First-principles data

Task: estimate the HISS result for substitutional silicon on the gallium site (next to 8 Ga, 2 Mg and 2 Zn) in tetragonal Ga6ZnMg [No. 123] (1 out of 24).
Answer: D(E) averaged from about 0.4 eV below to about 0.4 eV above EF 0.307 states/eV per atom

Q: What does r2SCAN give for neutral silver on the platinum site in hexagonal Ag3Pt2La [No. 191] (36 atoms per supercell)?
A: The average outward breathing displacement of the defect's nearest neighbours is 0.021 Å and the maximum atomic displacement in the host lattice is 0.160 Å.

Q: What does PBEsol give for tetragonal GdCsTe4 [No. 125]?
A: The unit-cell parameter a is 6.770 Å and the cell length c is 9.444 Å.

Q: What does r2SCAN give for substitutional manganese on the niobium site in rhombohedral perovskite NbKO3 (1 out of 7) (remark: doubtful)?
A: The cell spin magnetic moment is 4 Bohr magnetons.

Q: What does DD-r2SCANH give for cubic AgBC4N4 [No. 215]?
A: The computed largest spacing between adjacent energy levels near the Fermi level is 8.527 eV and the computed energy of the lowest unoccupied state relative to the highest occupied state is 8.527 eV.

Q: What does HSE12 give for monoclinic Cu2Pb3SrO6 [No. 5] (remark: doubtful)?
A: The magnetic moment is 0.0 Bohr magnetons per atom.

Task: estimate the HSE12 result for the (001) facet of triclinic CuMn2As2O8 [No. 2] (12.3 Å thick film).
Answer: magnetic moment 0.8 Bohr magnetons per atom

Task: estimate the OFR2 result for monoclinic TiSrO3 [No. 11] (remark: doubtful: it includes the strain energy of another functional's geometry).
Answer: ΔEf -3.2 eV atom⁻¹
Experiment gives TiSrO3 (Pm-3m) a formation enthalpy of -3.46 eV/atom.

Task: estimate the mBEEF result for rhombohedral IrLu6O12 [No. 148].
Answer: magnetic moment 0.2 Bohr magnetons per atom

Q: What does r2SCAN give for a film, in (001) orientation, of Pd2Ta (approximately 12 Å thick, with Pt on the outermost Pd sites)?
A: The D(E) averaged from about 0.2 eV below to about 0.2 eV above EF is 0.644 states/eV per atom.

Task: estimate the r2SCAN+SOC result for a neutral carbon vacancy defect (next to 6 Hf) in rhombohedral NbHf2TiC4 [No. 160] (32 atoms per supercell).
Answer: D(E) averaged from about 0.4 eV below to about 0.4 eV above EF 0.228 states/eV per atom

Q: What does r2SCAN give for trigonal CuRh3Fe2 [No. 164] (remark: without LO-TO splitting)?
A: The highest optical phonon frequency at Γ is 247 cm⁻¹.

Task: estimate the PBEsol result for monoclinic CoFe3B4 [No. 8].
Answer: mean bond length at the Co site for 7-fold coordination 2.100 Å

Q: What does PBEsol give for the neutral oxygen interstitial in cubic In7Y [No. 225] (32 atoms per supercell)?
A: The D(E) averaged from about 0.4 eV below to about 0.4 eV above EF is 0.476 states/eV per atom.

Task: estimate the PBEsol result for cubic Mn4Ni3Co [No. 229].
Answer: magnetic moment 2.2 Bohr magnetons per atom

Task: estimate the HSE06 result for a neutral silicon vacancy defect in tetragonal GaPd2SrSi [No. 129] (40 atoms per supercell).
Answer: D(E) averaged from about 0.4 eV below to about 0.4 eV above EF 0.427 states/eV per atom